First-principles data

AlN(0001) with OH on three of every four top Al atoms and H2O on the fourth, with adsorbed CO, undissociated, 1.00 molecules/nm² by r2SCAN+rVV10 (remark: the slab has an unscreened polarization field; the surface is metastable, as it has a lower form) -> E_def,surf 0.03 eV, adsorbate distortion energy 0.00 eV, interaction energy between the deformed adsorbate and the deformed surface -0.20 eV, ΔE_c,nl on adsorption (nonlocal dispersion term) -0.09 eV, ΔZPE of adsorption 0.03 eV, highest harmonic vibrational frequency of the adsorbate 2193 cm-1
the reaction TiCpCl3* → TiCpCl2* + Cl* on Si-terminated C54-TiSi2(111) precovered with 5.1 I per nm², 1.36 nm² cell by optB88-vdW//rev-vdW-DF2 (remark: the same calculation in rev-vdW-DF2 missed its lab check on clean surfaces' barriers) -> E_a from the adsorbed reactant 0.56 eV
polar Pca2₁ Hf0.5Zr0.5O2 with cation-site fractions of 6.25% Ga and 6.25% P, zero stress, single Hf14Zr14Ga2P2O64 SQS, single domain, axis 1 ∥ long axis, axis 3 ∥ P (fluorite reference) by hybrid DFT (HSE06) (remark: not checked against measurements; functionals disagree widely) -> piezoelectric stress coefficient e33 -0.83 C/m²
hydroxylated monoclinic HfO2(001), with 7.6 bridging OH per nm², surface O atom (bonded to H and 2 Hf, and to Sn of the adsorbate; 0.3 Å above the adsorbate-free surface's top heavy atom) beside reacted Sn(NMe2)4 (turned into C8H25N4Sn (with H from the slab, on Hf and O)), coverage 0.95 per nm² by HSE06 ΔSCF on r2SCAN+rVV10 geometries (remark: its lab check passed, but had no case like this; other products may be lower) -> BE(O 1s) relative to E_vac of the surface prior to adsorption (single-line experimental calibration) 536.65 eV, binding energy offset of the oxygen 1s photoemission peak from the substrate's own peak 1.34 eV
beta-Si3N4, cadmium at the silicon position (Cd_Si) by hybrid DFT (HSE06) -> nearest-neighbour distance d_NN of Cd (neighbour: N), charge +1 2.03 angstrom, Cd displacement from the ideal lattice site, charge state +1 0.09 angstrom, nearest-neighbour distance d_NN of Cd (neighbour: N), charge 0 2.03 angstrom, Cd displacement from the ideal lattice site, charge state 0 0.12 angstrom
alpha-Al2O3, zirconium-hydrogen pair (Zr_Al–H_i), charge -2, spin 1, about C3 symmetry, nucleus: Al with 1 H at 1.61 Å and 6 O at 1.88 to 2.15 Å, 3.4 Å from the atom with the most spin by r2SCAN on HSE06 geometries -> ²⁷Al nuclear quadrupole coupling constant (NQCC) -1.66 MHz, net unpaired spin inside the atomic Voronoi polyhedron -0.003 electrons
ZB GaAs, boron-vacancy pair (B_Ga–V_Ga), charge 0, spin 3/2, about Cs symmetry, nucleus: As with 3 Ga at 2.45 to 2.46 Å, 4.33 Å from the atom with the most spin by PBEsol on HSE06 geometries (remark: the ground state is unsure; not a gapped ground state in this method; the isotropic part lacks core polarization; in a test radical the isotropic part was over 25% off the all-electron value) -> isotropic hyperfine coupling to arsenic-75 93.5 MHz, ⁷⁵As dipolar hyperfine coupling A_dip (A∥ = A_iso + 2A_dip) 46.3 MHz
an adlayer of OH on Al-terminated NiAl(100), 1.0 nm² cell by optB88-vdW//rev-vdW-DF2 (remark: not checked against measurements) -> mean formation energy per adsorbate at 1.0 per nm², against H2O(g) and H2(g) -1.99 eV, mean formation energy per adsorbate at 4.0 per nm², against H2O(g) and H2(g) -2.01 eV, mean formation energy per adsorbate at 6.0 per nm², against H2O(g) and H2(g) -1.99 eV, mean formation energy per adsorbate at 8.0 per nm², against H2O(g) and H2(g) -1.92 eV, mean formation energy per adsorbate at 10.0 per nm², against H2O(g) and H2(g) -1.89 eV, mean formation energy per adsorbate at 12.1 per nm², against H2O(g) and H2(g) -1.89 eV